When MnNiGe (P63/mmc) is calculated with DFT (LDA), the density of states within about 0.2 eV of the Fermi energy is 0.647 states/eV per atom, the electron spin polarization in an energy window around EF is -11.26 %, the largest atomic spin magnetic moment is 2.312 μ_B, the MCA energy (positive for easy-axis anisotropy) is 0.021 meV/atom, the MAE density (easy axis if positive) is 0.298 MJ/m³ and the μ_orb of the most magnetic element is 0.016 μ_B. When hexagonal LuIn2 (P6/mmm) is calculated with DFT (r2SCAN), the density of states within about 0.2 eV of the Fermi energy is 0.371 states/eV per atom and the mean Fermi speed is 6.657 10⁵ m/s. We ran revTPSS on tetragonal ordered AlZrTe0.5Se0.5 (P4mm) and found that its density of states within about 0.2 eV of the Fermi energy is 0.685 states/eV per atom. When tetragonal tin carbide (SnC) (P-4m2) is calculated with DFT (PBEsol), the density of states within about 0.2 eV of the Fermi energy is 0.350 states/eV per atom. When tetragonal RuSn2 (P4/mmm) is calculated with OFR2, the density of states within about 0.2 eV of the Fermi energy is 0.498 states/eV per atom and the mean Fermi speed is 2.829 10⁵ m/s. We ran DFT (LDA) on hexagonal Ti4InSnC2 (P-6m2) and found that its density of states within about 0.2 eV of the Fermi energy is 0.382 states/eV per atom. When hexagonal Hf6CrSn2 (P-62m) (+3.6% biaxial strain parallel to (10-10)) is calculated with WC, the density of states within about 0.2 eV of the Fermi energy is 0.799 states/eV per atom. When P3-type NaVS2 (+1% [11-20] uniaxial strain) is calculated with DFT (LDA) (remark: not the ground state), the density of states within about 0.2 eV of the Fermi energy is 1.012 states/eV per atom, the mean Fermi speed is 0.915 10⁵ m/s, the electron spin polarization in an energy window around EF is 97.37 % and the largest atomic spin magnetic moment is 2.132 μ_B. When full-Heusler ZrCo2Ga (Fm-3m) (under biaxial strain of +2% in the (001) plane, other dimensions fixed) is calculated with PBEsol+SOC, the density of states within about 0.2 eV of the Fermi energy is 0.477 states/eV per atom, the largest atomic spin magnetic moment is 0.581 μ_B and the maximum absolute site-resolved orbital moment m_orb is 0.022 μ_B. We ran MS2 on tetragonal ZrHfCu (I4mm) and found that its density of states within about 0.2 eV of the Fermi energy is 0.545 states/eV per atom and its mean Fermi speed is 3.828 10⁵ m/s. We ran DFT (r2SCAN) on tetragonal NpNi2Ge2 (I4/mmm) (remark: not the ground state) and found that its density of states within about 0.2 eV of the Fermi energy is 1.151 states/eV per atom, its electron spin polarization in an energy window around EF is 18.36 % and its largest atomic spin magnetic moment is 3.567 μ_B. When orthorhombic ordered La2GeS0.5Se0.5 (Cmmm) (at 0.5 GPa) is calculated with DFT (PBEsol), the density of states within about 0.2 eV of the Fermi energy is 0.309 states/eV per atom. We ran DFT (PBEsol) on monoclinic Ti2V2C3 (C2/m) and found that its density of states within about 0.2 eV of the Fermi energy is 0.404 states/eV per atom. We ran optB88-vdW on ScPt6Ga (P4/mmm) and found that its density of states within about 0.2 eV of the Fermi energy is 0.659 states/eV per atom. We ran DFT (r2SCAN) on monoclinic Ti2Nb5 (C2/m) and found that its density of states within about 0.2 eV of the Fermi energy is 1.435 states/eV per atom. We ran DFT (PBEsol) on orthorhombic Al3NbW2Ag2 (Pmm2) (at 3 GPa) and found that its density of states within about 0.2 eV of the Fermi energy is 0.455 states/eV per atom. We ran mBEEF on YScAu2Si2 (P3m1) (at 4 GPa) and found that its density of states within about 0.2 eV of the Fermi energy is 0.470 states/eV per atom. We ran r2SCAN+SOC on tetragonal La2SiO2 (I4/mmm) and found that its density of states within about 0.2 eV of the Fermi energy is 0.748 states/eV per atom. When MnP-type rhodium germanide (+1.5% [010]/[001] shear strain) is calculated with DFT (r2SCAN), the density of states within about 0.2 eV of the Fermi energy is 0.455 states/eV per atom, the ΔE vs. the undeformed cell is 0.871 meV/atom and the shear stress σs is 1.232 GPa. When cubic ThPb (Pm-3m) is calculated with DFT (r2SCAN), the density of states within about 0.2 eV of the Fermi energy is 1.668 states/eV per atom and the relative total energy (P4/mmm phase taken as zero) is 117.2 meV/atom. We ran hybrid DFT (HSE06) on tetragonal La3SnN2 (I4/mmm) and found that its density of states within about 0.2 eV of the Fermi energy is 0.345 states/eV per atom. We ran hybrid DFT (HSE06) on hexagonal LaCuGe (P-6m2) (-0.75% biaxial strain parallel to (0001)) and found that its density of states within about 0.2 eV of the Fermi energy is 0.446 states/eV per atom, its mean Fermi speed is 2.782 10⁵ m/s, its ΔE vs. the undeformed cell is 1.657 meV/atom and its ⟨σ∥⟩ (tension positive) is -1.478 GPa. When Cu2In3Bi2 (C2/m) (on the lattice of Cu2In3Sn2) is calculated with optPBE-vdW, the density of states within about 0.2 eV of the Fermi energy is 0.357 states/eV per atom. When orthorhombic W3B4 (Immm) is calculated with HISS+SOC, the density of states within about 0.2 eV of the Fermi energy is 0.291 states/eV per atom. We ran DFT (PBEsol) on orthorhombic V6WFe (Amm2) (-0.5% biaxial strain parallel to (001)) and found that its density of states within about 0.2 eV of the Fermi energy is 1.073 states/eV per atom, its ΔE vs. the undeformed cell is 0.537 meV/atom and its ⟨σ∥⟩ (tension positive) is -1.306 GPa. When tetragonal ordered AmOBr0.5Cl0.5 (P4mm) (+1% biaxial strain parallel to (100)) is calculated with DFT (r2SCAN) (remark: doubtful), the density of states within about 0.2 eV of the Fermi energy is 0.680 states/eV per atom and the electron spin polarization in an energy window around EF is 100 %. We ran HISS on D022 niobium trialuminide (I4/mmm) and found that its density of states within about 0.2 eV of the Fermi energy is 0.114 states/eV per atom. We ran DFT (PBEsol) on tetragonal TiNb4 (I4/m) and found that its density of states within about 0.2 eV of the Fermi energy is 1.578 states/eV per atom. We ran r2SCAN+SOC on cubic VSn (P213) and found that its density of states within about 0.2 eV of the Fermi energy is 0.647 states/eV per atom. We ran vdW-DF2 on 1T-titanium ditelluride (-1% [11-20] uniaxial strain) and found that its density of states within about 0.2 eV of the Fermi energy is 0.546 states/eV per atom, its mean Fermi speed is 2.541 10⁵ m/s, its ΔE vs. the undeformed cell is 0.637 meV/atom and its σ (uniaxial, tension positive) is -0.680 GPa. We ran WC on monoclinic FePdNi (C2/m) and found that its density of states within about 0.2 eV of the Fermi energy is 0.745 states/eV per atom, its electron spin polarization in an energy window around EF is -60.26 % and its largest atomic spin magnetic moment is 2.911 μ_B. We ran DFT (r2SCAN) on Sn3Te (P4/mmm) (remark: doubtful) and found that its density of states within about 0.2 eV of the Fermi energy is 0.446 states/eV per atom and its mean Fermi speed is 8.193 10⁵ m/s.